Q: What does r²SCAN give for Ti-doped In2O3 (Ia-3, 4.8×10²⁰ cm⁻³, 1.56% of In sites substituted) (r2SCAN cell dimensions of the dopant-free crystal, periodic neutral dopants on 6-coordinate sites with O ligands, local point group 2, spin-orbit effects excluded) (remark: the same calculation in HSE06 missed its lab check; another form is close in energy, and other methods may prefer it)?
A: The calculated change in the band gap on doping (between the host-like band edges) is 0.035 eV.

Q: What does r²SCAN give for an In vacancy near the interface of Al2O3 on In-terminated InP(001) (0.2 Å into the InP from interface 1, the upper cation-terminated (001) face of InP against Al2O3, at a site bonded to 3 O + 2 P) (remark: one site in one model; a metastable level in HSE06; not converged with the cell's size; a charge may be bound only by the small cell; the same calculation in HSE06 missed its lab check)?
A: The transition level above valence band of InP (-2/-3) is 0.88 eV.

Q: What does r2SCAN on r2SCAN+rVV10 geometries give for a C atom (in C8H24N4Ta; bonded to 3 H and N; C-N 1.45 Å; one of 2 alike) of the adsorbed product of the step Ta(NMe2)5 → Ta(NMe2)4* + NMe2* on clean anatase TiO2(101) surface (at a coverage of 0.86/nm²) (remark: the product may have lower forms)?
A: The Bader charge of C (ground state) is 0.41 e, the Bader charge of C (with the core hole, counting its charge) is -0.75 e, the adsorbate's gain of Bader electrons with the core hole (which overstates the charge transfer) is 0.29 and the range of the initial-state C 1s shifts over the like atoms (highest less lowest) is 0.07 eV.

Task: estimate the rev-vdW-DF2//r2SCAN+rVV10 result for the removal of one surface atom as MoF6(g) on 1L MoS2, fluorine-for-sulfur substitution, 8.6 atoms/nm² (A = 1.40 nm² per surface cell) (remark: not checked against measurements; a rebuilt layer, which a real surface needn't reach; an upper bound; its electronic state is in doubt).
Answer: removal energy (at the easiest site found, with any ligands taken from the surface) 9.18 eV

Q: What does HSE06 give for C on La's site in hexagonal La2O3 (P-3m1) (net spin 1 μB at charge -2 and 2 μB at charge -3, in a metastable form at charge -3) (remark: it has rearranged away from the named sites; one charge is never the lowest (negative U); the same atoms are lower as another defect; from an extrapolated curve; such barriers missed their lab check, and real ones can be far lower)?
A: The Marcus capture barrier (electron capture at charge -2) is 0.10 eV.

Q: What does HSE06 ΔSCF on r2SCAN+rVV10 geometries give for a Mo atom (bonded to 6 C) of intact adsorbed Mo(CO)6 on (0001) face of wurtzite-structure ZnO after hydroxylation, carrying 5.6 OH bridges per nm² (at a coverage of 0.92/nm²) (remark: not checked against measurements; the slab has an unscreened polarization field; a bond of the surface opens; less sure for a transition metal in a compound)?
A: The core-level Mo 3d5/2 binding-energy shift (relative to Mo bonded to 6 C in gaseous hexacarbonylmolybdenum) is -3.77 eV.

Q: What does LDA give for an α-In2Se3-type monolayer of Al2SSe2 (Se-Al-S-Al-Se from the bottom) (in a form with sixfold metals and the middle anion off-centre, on its own relaxed lattice) (remark: not checked against measurements)?
A: The energy relative to the polar form is 67.19 meV per 5-atom cell.

Task: estimate the RPBE result for volume diffusion of Si in BCC W (remark: the same calculation in r2SCAN missed its lab check).
Answer: energy of the substitutional Si above the most stable state of Si there 0.00 eV and energy of the pair of substitutional Si and a vacancy on W sites above the most stable state of Si there 2.90 eV

Task: estimate the PBEsol on HSE06 geometries result for sulfur substituting for oxygen (SO) in α-Al2O3 (charge +1, spin 1/2, about C2 symmetry, nucleus: Al with 5 O at 1.77 to 2.09 Å and 1 S at 2.28 Å, 2.28 Å from the atom with the most spin, mean of 2 alike) (remark: this charge is never the stable one; the isotropic part lacks core polarization).
Answer: isotropic ²⁷Al hyperfine coupling a 4.55 MHz and axial ²⁷Al hyperfine coupling b (A∥ = a + 2b) 2.53 MHz

Task: estimate the PBEsol on r2SCAN geometries result for the recoil ejection of GeF from the surface of surface formed when 6.3 F atoms per nm² are added to clean Ge(100) with p(2×2) dimer buckling (GeF recoiling as a unit along the outward normal, bound to the surface by 3 Ge–Ge bonds, its Ge initially 1.64 Å below the uppermost atom, 1.28 nm² supercell at 0 K) (remark: the same calculation in r2SCAN missed its lab check on differences between elements' cohesive energies).
Answer: frozen-atom removal energy (to take neutral GeF far away with every atom frozen) 4.59 eV

Q: What does r²SCAN give for an O atom (bonded to 1 In, 1 Ga and 1 Zn; 2.82 Å from the defect) at interstitial H (charge +1; as a hydroxyl; nearest metals Zn at 2.4 Å, In at 2.6 Å, In at 2.7 Å, In at 2.8 Å and In at 3.4 Å) in amorphous InGaZnO_x (In/Ga/Zn molar ratio 3/1/1) (remark: not checked against measurements; a learned potential made the glass; without the cell's charged background, about 0.2 eV higher per unit of positive charge; with the core hole its sign may differ)?
A: The initial-state O 1s binding-energy shift (relative to its element's mean in the defect-free film) is -0.02 eV and the initial-state O 1s binding-energy shift (relative to the same atom without the defect) is -0.01 eV.

Task: estimate the rev-vdW-DF2 result for PtSSe on ZrS2 with the S plane at the interface (S-Pt-Se upward), sliding from AbC AbC to AbC BcA stacking (stacking listed bottom to top, anions in uppercase, layers strained to a common in-plane lattice constant) (remark: not checked against measurements).
Answer: lattice constant 3.643 Å, change in the electrostatic potential step (vacuum above minus below) 106.6 mV and switchable 2D polarization (half the magnitude of the change in the vertical dipole per area) 0.472 pC/m

Q: What does transition-state theory on HSE06-D3(BJ)//r2SCAN+rVV10 give for the etch step (*O)2Si(OH)2 + H2O(g) → (*O)Si(OH)3 + *OH (H2O breaking the Si-O back bond; once the site has reacted with 1 H2O) on α-quartz SiO2(10-10) with a vicinal silanol density of 7.6 nm⁻² (1.31 nm² slab model) (remark: r2SCAN+rVV10 missed its lab check on barriers; a higher saddle may lie on the way)?
A: The log10 of the rate of crossing the barrier in s⁻¹ (from the gas at 1 Torr, per free site, 25 °C) is -18.6, the log10 of the rate of crossing the barrier in s⁻¹ (from the gas at 1 Torr, per free site, 250 °C) is -10.0, the log10 of the rate of crossing the barrier in s⁻¹ (from the gas at 1 Torr, per free site, 600 °C) is -5.3, the log10 of the rate constant of crossing the barrier in s⁻¹ (from the adsorbed state, 25 °C) is -17.6, the log10 of the rate constant of crossing the barrier in s⁻¹ (from the adsorbed state, 250 °C) is -4.8 and the log10 of the rate constant of crossing the barrier in s⁻¹ (from the adsorbed state, 600 °C) is 1.9.

Q: What does rev-vdW-DF2 give for the band of the Ga-N stretch of NH2 bonded to Ga (2 modes per cell) at the reacting site after the step N-H* + HfCl4 → N-HfCl3* + HCl on GaN(10-10), with one NH2 on each top Ga and one H on each top N (1.0 nm² cell) (remark: not checked against measurements; the product may have lower forms)?
A: The infrared intensity (per cell, field normal to the surface) is 9.8 km/mol.

Q: What does DD-PBE0 on HSE06 geometries give for antimony substituting for nitrogen (SbN) in AlN (q = +1, S = 1/2, approximately C_3v symmetry)?
A: The net spin on all the Al atoms is 0.19 electrons, the net spin on all the N atoms is 0.37 electrons and the net spin on all the Sb atoms is 0.44 electrons.

Task: estimate the r2SCAN+rVV10 result for a shorted capacitor of wurtzite Al0.67Sc0.33N (0001) between Mo(110) electrodes (8 cation planes thick, ordered alloy with zigzag chains of the rarer cation, bcc Mo strained to fit the film, abrupt single-domain model, with 1/3 N added for each outermost cation at its top interface, at the top electrode) (remark: this method missed its lab check; an electrode reconstructed; includes any change in the interface's bonding).
Answer: change in the electron barrier on polarization switching (pointing away from the electrode minus toward it) -0.39 eV and effective screening length -0.016 Å